Computed values

[G0W0@ωB97X-D3(BJ)//ωB97X-D3(BJ)] gaseous MnCl(CO)4, name: tetracarbonylchloromanganese (remark: not checked against measurements): binding energy of occupied level 7, counted from the highest, with levels of like energy grouped = 15.1 eV, binding energy of occupied level 8, counted from the highest, with levels of like energy grouped = 15.2 eV, binding energy of occupied level 9, counted from the highest, with levels of like energy grouped = 15.4 eV, binding energy of occupied level 10, counted from the highest, with levels of like energy grouped = 16.4 eV, binding energy of occupied level 11, counted from the highest, with levels of like energy grouped = 16.9 eV, binding energy of occupied level 12, counted from the highest, with levels of like energy grouped = 17.4 eV
[G0W0@ωB97X-D3(BJ)//ωB97X-D3(BJ)] gaseous ZrF4(CO), name: carbonyltetrafluorozirconium (remark: not checked against measurements): binding energy of occupied level 7, counted from the highest, with levels of like energy grouped = 21.0 eV, binding energy of occupied level 8, counted from the highest, with levels of like energy grouped = 35.2 eV, binding energy of occupied level 9, counted from the highest, with levels of like energy grouped = 36.3 eV, binding energy of occupied level 10, counted from the highest, with levels of like energy grouped = 37.0 eV
[G0W0@ωB97X-D3(BJ)//ωB97X-D3(BJ)] gaseous ZrCl3(dmae), name: trichloro(2-dimethylaminoethoxo)zirconium (remark: not checked against measurements): binding energy of occupied level 7, counted from the highest, with levels of like energy grouped = 12.5 eV, binding energy of occupied level 8, counted from the highest, with levels of like energy grouped = 12.8 eV, binding energy of occupied level 9, counted from the highest, with levels of like energy grouped = 13.8 eV, binding energy of occupied level 10, counted from the highest, with levels of like energy grouped = 14.3 eV, binding energy of occupied level 11, counted from the highest, with levels of like energy grouped = 14.9 eV, binding energy of occupied level 12, counted from the highest, with levels of like energy grouped = 15.1 eV
[G0W0@ωB97X-D3(BJ)//ωB97X-D3(BJ)] gaseous RhMe3, name: trimethylrhodium (remark: not checked against measurements): binding energy of occupied level 7, counted from the highest, with levels of like energy grouped = 21.5 eV